First-principles data

tetragonal YC2 in I4/mmm, compare: mixture by LDA against the same mixture relaxed again → energy in LDA above the mixture of its competing phases 78 meV per atom